Task: estimate the r²SCAN ΔSCF on r²SCAN+rVV10 geometries result for an I atom (bonded to C, and to Zr of the surface) of intact adsorbed EtI on OH-terminated m-ZrO$_2$($\bar{1}$11) (4.5 bridging OH nm⁻²) (adsorption density 0.75 nm⁻²) (remark: not checked against measurements).
Answer: core-level I 3d5/2 binding-energy shift (relative to I bonded to C in gaseous EtI) -0.63 eV, initial-state part of the I 3d5/2 shift (relative to I bonded to C in gaseous EtI) 0.69 eV and final-state (screening) part of the I 3d5/2 shift (relative to I bonded to C in gaseous EtI) -1.32 eV

Task: estimate the PBEsol ΔSCF on r²SCAN+rVV10 geometries result for an I atom (in H2IO3Si; bonded to Si; accepting an H bond from O) of the adsorbed product of the step O-SiH2I* + O3 → O-SiHI(OOOH)* (earlier: SiH2I2 binds at O-H and loses I as HI) on (101)-oriented α-cristobalite SiO$_2$ with a single-silanol surface concentration of 4.9 × 10¹⁴ cm⁻² (adsorption density 0.61 nm⁻²) (remark: not checked against measurements; the product may have lower forms).
Answer: I 3d5/2 core-electron binding energy shift (ΔCEBE) relative to I bound to Si in an isolated SiH$_2$I$_2$ molecule -0.16 eV